Computed values

crystal & space group & theory & ΔE$_{f}$ [eV per atom] \\
\hline
InAlIrO6 & P-31c & r²SCAN & -1.73 \\
Sc$_{3}$Hf$_{4}$N$_{8}$ & C2/m & r²SCAN & -1.96 \\